[harmonic transition-state theory on optB88-vdW//rev-vdW-DF2] AlBrI2* dissociation to AlI2* + Br* on the (110) face of the γ phase of TiAl, Al-terminated (remark: the same calculation in rev-vdW-DF2 missed its lab check on barriers): log10 k_fwd (s⁻¹) at 200 °C = 11.8, log10 k_fwd (s⁻¹) at 300 °C = 11.9, log10 k_fwd (s⁻¹) at 400 °C = 12.0, log10 of the reverse rate coefficient in s⁻¹ per surface site at 300 °C, for unit coverages of the reacting species = 11.8, log10 of the reaction probability per gas-surface collision at 300 °C = 0.0
[harmonic transition-state theory on r2SCAN+rVV10//rev-vdW-DF2] loss of one H atom from adsorbed CH3CHC to the Al/Sc-terminated Al3Sc(111) surface, leaving CH2CHC* and H* (remark: the same calculation in rev-vdW-DF2 missed its lab check on barriers): log10 k_fwd (s⁻¹) at 200 °C = 5.2, log10 k_fwd (s⁻¹) at 300 °C = 6.4, log10 k_fwd (s⁻¹) at 400 °C = 7.2, log10 of the reverse rate coefficient in s⁻¹ per surface site at 300 °C, for unit coverages of the reacting species = 8.2
[harmonic transition-state theory on rev-vdW-DF2] elementary step CH2CO* + * → CH2* + CO* on Ru(0001) (remark: this method missed its lab check on barriers; no saddle, as the path falls straight to the products): log10 k_fwd (s⁻¹) at 200 °C = 10.0, log10 k_fwd (s⁻¹) at 300 °C = 10.6, log10 k_fwd (s⁻¹) at 400 °C = 11.1, log10 of the reverse rate coefficient in s⁻¹ per surface site at 300 °C, for unit coverages of the reacting species = 3.0, log10 of the reaction probability per gas-surface collision at 300 °C = 0.0
[harmonic transition-state theory on r2SCAN+rVV10//rev-vdW-DF2] the reaction CH3CO* → CH2CO* + H* on Si-terminated IrSi(011) (axes b < a < c) (remark: the same calculation in rev-vdW-DF2 missed its lab check on barriers): log10 k_fwd (s⁻¹) at 200 °C = 2.8, log10 k_fwd (s⁻¹) at 300 °C = 4.5, log10 k_fwd (s⁻¹) at 400 °C = 5.7, log10 of the reverse rate coefficient in s⁻¹ per surface site at 300 °C, for unit coverages of the reacting species = 5.3
[harmonic transition-state theory on r2SCAN+rVV10//rev-vdW-DF2] the reaction CHCHC(CHC)CHC* → CCHC(CHC)CHC* + H* on Co(0001) (remark: the same calculation in rev-vdW-DF2 missed its lab check on barriers; its magnetic state may differ from rev-vdW-DF2's): log10 k_fwd (s⁻¹) at 200 °C = 6.3, log10 k_fwd (s⁻¹) at 300 °C = 7.5, log10 k_fwd (s⁻¹) at 400 °C = 8.4, log10 of the reverse rate coefficient in s⁻¹ per surface site at 300 °C, for unit coverages of the reacting species = 8.5
[harmonic transition-state theory on r2SCAN+rVV10//rev-vdW-DF2] the reaction BF3* → BF2* + F* on W(110) (remark: the same calculation in rev-vdW-DF2 missed its lab check on barriers): log10 k_fwd (s⁻¹) at 200 °C = 9.0, log10 k_fwd (s⁻¹) at 300 °C = 9.7, log10 k_fwd (s⁻¹) at 400 °C = 10.2, log10 of the reverse rate coefficient in s⁻¹ per surface site at 300 °C, for unit coverages of the reacting species = 10.4, log10 of the reaction probability per gas-surface collision at 300 °C = 0.0
[harmonic transition-state theory on rev-vdW-DF2] reaction CCHC* → CHC* + C* on Si-terminated HfSi(210) (axes b < c < a) (remark: this method missed its lab check on barriers): log10 k_fwd (s⁻¹) at 200 °C = -7.5, log10 k_fwd (s⁻¹) at 300 °C = -3.9, log10 k_fwd (s⁻¹) at 400 °C = -1.3
[harmonic transition-state theory on r2SCAN+rVV10//rev-vdW-DF2] the reaction Mo(N(CH3)2)4* → Mo(CH3NCH2)(N(CH3)2)3* + H* on Mo(110) precovered with 1.7 N(CH3)2 per nm², 1.75 nm² cell (remark: the same calculation in rev-vdW-DF2 missed its lab check on clean surfaces' barriers; may be too fast, as any rise to the separated fragments isn't counted): log10 k_fwd (s⁻¹) at 200 °C = 9.8, log10 k_fwd (s⁻¹) at 300 °C = 10.2, log10 k_fwd (s⁻¹) at 400 °C = 10.6, log10 of the reactive sticking probability at 300 °C, assuming no blocking by the layer = 0.0
[harmonic transition-state theory on r2SCAN+rVV10//rev-vdW-DF2] SiH2F(ads) → SiH2(ads) + F(ads) on Si-terminated TaSi2(10-12) (remark: the same calculation in rev-vdW-DF2 missed its lab check on barriers; the surface itself rearranges): log10 k_fwd (s⁻¹) at 200 °C = 8.8, log10 k_fwd (s⁻¹) at 300 °C = 9.4, log10 k_fwd (s⁻¹) at 400 °C = 9.9, log10 of the reverse rate coefficient in s⁻¹ per surface site at 300 °C, for unit coverages of the reacting species = 8.8
[harmonic transition-state theory on rev-vdW-DF2] SiH2Cl(ads) → SiH2(ads) + Cl(ads) on Si-terminated NbSi2(10-12) (remark: this method missed its lab check on barriers): log10 k_fwd (s⁻¹) at 200 °C = 10.4, log10 k_fwd (s⁻¹) at 300 °C = 10.8, log10 k_fwd (s⁻¹) at 400 °C = 11.1, log10 of the reverse rate coefficient in s⁻¹ per surface site at 300 °C, for unit coverages of the reacting species = 6.2
[harmonic transition-state theory on optB88-vdW//rev-vdW-DF2] CHC(ads) → C2(ads) + H(ads) on the Ir(211) surface (remark: the same calculation in rev-vdW-DF2 missed its lab check on barriers): log10 k_fwd (s⁻¹) at 200 °C = 2.4, log10 k_fwd (s⁻¹) at 300 °C = 4.3, log10 k_fwd (s⁻¹) at 400 °C = 5.7, log10 of the reverse rate coefficient in s⁻¹ per surface site at 300 °C, for unit coverages of the reacting species = 5.4
[harmonic transition-state theory on rev-vdW-DF2] cyclo[CCH2CHCHCHCHCH2CH](ads) → cyclo[CCH2CHCHCHCHCHCH](ads) + H(ads) on the Al-terminated (001) surface of θ-CuAl2 (remark: this method missed its lab check on barriers): log10 k_fwd (s⁻¹) at 200 °C = 3.9, log10 k_fwd (s⁻¹) at 300 °C = 5.4, log10 k_fwd (s⁻¹) at 400 °C = 6.4, log10 of the reverse rate coefficient in s⁻¹ per surface site at 300 °C, for unit coverages of the reacting species = 5.7